{"compound": "tetragonal Ca3PdAg2", "space_group": "P4/mmm, No. 123", "system": "neutral vacancy on the Ag sublattice, 24-atom supercell, referenced to the pure elements", "method": "BEEF-vdW", "formation energy [eV]": 0.85}
{"compound": "YTlSeTe", "space_group": "P-6m2", "system": "(11-20) surface, 10.5 Å film", "method": "r2SCAN", "ionization potential [eV]": 4.55}
{"compound": "orthorhombic Ca2PdCuAl4", "space_group": "Amm2, No. 38", "system": "(010) slab, thickness t = 10.4 Å", "method": "HSE06", "remark": "doubtful: it includes the strain energy of another functional's geometry", "surface energy [J/m2]": 1.26}
{"compound": "monoclinic PtZn4Ag4", "space_group": "Cm, No. 8", "method": "r²SCAN+D3(BJ)+SOC", "remark": "doubtful: the cells may differ in a second way, such as a distortion that only some of them made, so their differences needn't come from the stated change", "density of states within about 0.4 eV of the Fermi level [states/eV per atom]": 0.270}